First-principles data

Formula; Symmetry; Case; Theory; Remark; Result
Ir3Cr; Pmmn, No. 59; neutral iridium-site vacancy (site 1 of 2), in the chromium-rich limit, using a cell of 32 atoms; PET-OMat-S (machine-learned potential); -; energy of formation 1.9 eV
MgHgS2; R-3m; -; PET-OMat-S+D3(BJ) (machine-learned potential); -; volume 24 Å3/atom
Al2Ni2Sc (100); P4/nmm, No. 129; 3.8 Å slab; GGA-PBEsol; -; theoretical bandgap 0.0 eV
InCoTi2 (110); C2/m, No. 12; 9.0 Å slab; r2SCAN+rVV10; -; electronic density of states near the Fermi level (within about 0.2 eV) 0.737 states/eV per atom
L10 IrTa; -; neutral tantalum-site vacancy, in the tantalum-rich limit, using a cell of 32 atoms; vdW-DF-cx; doubtful: it includes the strain energy of another functional's geometry; energy of formation 3.3 eV
Hf3S5Te; P31m, No. 157; -; r2SCAN+D3(BJ); -; average electron effective mass 0.59 m₀
ZrPd2Sb; P63/mmc; Ge substituting for Sb, 1 in 8; r2SCAN+SOC; -; electronic density of states near the Fermi level (within about 0.4 eV) 0.510 states/eV per atom
AgSrP (11-20); P6_3/mmc, No. 194; 4.4 Å slab; HSE06 hybrid DFT; -; theoretical Eg (direct) 1.029 eV